Simulation summary

PBE0-D3(BJ)/SMD//B3LYP-D4 predicts that the aqueous oxidation of the Si-Si bond of SiH(OSiH3)(SiH3)-SiH3 (a cluster model of silicon's native oxide) by H2SO5 (extra explicit H2O: 3, etchant: 1 M and preassociated, oxidation: multistep) (remark: this method missed its lab check) has a Gibbs energy of the reactant complex relative to the separated reactants (25 °C) of 28.4 kJ/mol, a Gibbs energy of the first transition state relative to the separated reactants (Si-O forms and H transfer, 25 °C) of 103.6 kJ/mol, a Gibbs energy of the intermediate relative to the separated reactants (adduct, 25 °C) of 84.6 kJ/mol, a Gibbs energy of the second transition state relative to the separated reactants (Si-O forms, Si-Si breaks, O-O breaks and H transfer, 25 °C) of 94.6 kJ/mol and a Gibbs energy of the product complex relative to the separated reactants (25 °C) of -482.2 kJ/mol. PBEsol on rescaled r2SCAN geometries predicts that one hydrogen atom introduced into the amorphous Ta50Si20N30 structure (most favorable site in a single supercell, 1.91, 1.97, 2.00 and 2.05 Å from nearby Ta atoms, zero-point energy not included) (remark: not checked against measurements; a learned potential made the glass) has a solution energy at the most stable site (per atom, from H2 gas) of -0.32 eV. HSE06 ΔSCF gives a Si atom (bonded to 2 O at 1.59 Å, 1 N at 1.82 Å and 1 Si at 2.37 Å; 1.3 Å from the defect's centre; 1.1 Å into the amorphous SiO2 from the interface at the N face (000-1) of GaN) at an O vacancy (charge 0; 1.3 Å into the amorphous SiO2 from the interface at the N face (000-1) of GaN) in a stack of SiO2 on the polar planes of GaN (remark: atoms' shifts narrowly missed their lab check; one small model of the interface; the frozen core made Si's shifts 12% too large in test molecules) a core-level Si 2p binding-energy shift (relative to the same atom without the defect) of -0.56 eV. HSE06 on r2SCAN geometries gives an In atom (bonded to 5 O; to 6 O without the defect; 2.64 Å from the defect) at an O vacancy (charge +2; the missing O was bonded to 3 In; nearest metals In at 2.5 Å, In at 2.6 Å, In at 2.6 Å, In at 3.4 Å and In at 3.4 Å) in amorphous In-Zn oxide (In:Zn = 5:1) (remark: such values missed their lab check, which had only other elements; a learned potential made the glass) a quadrupole coupling C_Q of ¹¹⁵In of -261 MHz. r²SCAN gives diffusion of the pair of substitutional Sb and a vacancy on Si sites along the coincidence interface of tetragonal MoSi2(110) with N-terminated TiN(111) (4:9 lattice match, 0.1° rotation, strains of 0.9% and 0.6% in TiN) (remark: this method missed its lab check; an idealized interface) a migration barrier (along [-111]) of 2.36 eV, a migration barrier (in the plane, perpendicular to [-111]) of 2.36 eV, a migration barrier in the easiest direction minus the bulk's of 1.39 eV and a migration barrier in the easiest direction minus the bulk's, plus the segregation energy of -0.44 eV. RPBE//r2SCAN+rVV10 predicts that the etch step F2(g) → F (on a further Ge and a further Ge) + F (on the site's own Ge), with the surface's Ge-Ge parted (the first reaction of F2 near the Ge-Si back bond of (*Ge)(*Si)GeF2; once the site has reacted with 1 F2) on F-terminated Si0.5Ge0.5(100)-(2×1) with one F per dimer atom (at a site with one Ge that starts bonded to F at 1.72, F at 1.78, Si at 2.40 and Ge at 2.43 Å, 1.22 nm² cell) (remark: not checked against measurements; one random arrangement of the alloy) has an adsorption energy before reaction (negative if bound) of 0.24 eV and a reaction energy (from the separated reactants to the product) of -4.05 eV. harmonic transition-state theory on r2SCAN+rVV10//rev-vdW-DF2 predicts that decomposition of adsorbed Ru(CH2CHCHCH2)(CO)3 to adsorbed Ru(CO)3 and adsorbed CH2CHCHCH2 on Ru(0001) with 10.1 preadsorbed H atoms per nm² (1.59 nm² surface supercell) (remark: the same calculation in rev-vdW-DF2 missed its lab check on clean surfaces' barriers; the barrier may be too high, as the path starts above the reactants' lowest state; the search may have missed a lower arrangement of the layer; no saddle was found on the path; may be too fast, as any rise to the separated fragments isn't counted) has a log10 of the reaction probability per collision from the gas (300 °C, if the layer doesn't block it) of 0.0. HSE06 + one-dimensional multiphonon theory gives the carbon-vacancy pair (CO–VO) in beta-Ga2O3 in C2/m, #12 (O sites with 3 Ga ligands, mean bond length 1.91 Å, and 4 Ga ligands, mean bond length 2.01 Å, net spin moment 1 μB when the charge is +1 and 0 μB when it is 0, metastable geometry at charge 0) (remark: one charge is never the lowest (negative U); other routes probably dominate; such values missed their lab check badly, and real capture can be far faster) a direct multiphonon capture cross-section at 300 K (electron capture at charge +1) of 1.1e-16 cm², a direct multiphonon capture cross-section at 150 K (electron capture at charge +1) of 3.4e-17 cm², a direct multiphonon capture cross-section at 450 K (electron capture at charge +1) of 1.9e-16 cm², a direct multiphonon capture coefficient at 300 K (electron capture at charge +1) of 2.5e-09 cm³/s and an activation energy of the capture cross-section near 300 K (electron capture at charge +1) of 0.04 eV. TASK on r2SCAN geometries gives heavily doped GaSb (F-43m) with 3.12% substitution of Sb by P ([P] = 5.5×10²⁰ cm⁻³) (neutral dopants in a periodic supercell, lattice constants fixed at the undoped r2SCAN+rVV10 values, without SOC) (remark: the same calculation in HSE06 missed its lab check; other states lie between the host-like edges) a calculated change in the band gap on doping (between the host-like band edges) of -0.045 eV. r2SCAN+rVV10//rev-vdW-DF2 predicts that MoI4* + Si* → MoI3* + SiI* on tetragonal MoSi2(112) (Si termination, precovered with 16.9 Si per nm²) (1.24 nm² surface supercell) (remark: the same calculation in rev-vdW-DF2 missed its lab check on clean surfaces' barriers; the surface itself rearranges; the layer rearranges into a lower form than its reference; the layer has a lower arrangement that the search missed; the barrier may be too high, as the path starts above the reactants' lowest state) has an activation barrier from the separately adsorbed reactants of 1.55 eV. r2SCAN+rVV10 predicts that perovskite PbTiO3 with 1 Zr for Ti in 8 formula units (stress-free, space group P4mm) (remark: not checked against measurements; functionals give different forms of the perovskite cell) has a largest displacement of O from its ideal site of 0.16 Å. ωB97M-V/SMD//B3LYP-D4 with 12 explicit outer waters plus a DLPNO-CCSD(T) correction found without them predicts that the solution-phase reaction C2H4O2 + [Hf(C2H3O2)(OH)5]²⁻ → H2O + [Hf(C2H3O2)2(OH)4]²⁻ (solvent: water) (ligand, in any protonation state: acetate) (remark: not checked against measurements, and ωB97M-V/SMD's mean absolute error on binding constants is 2.5 log units) has a log10 of the equilibrium constant at 25 °C of 4.7.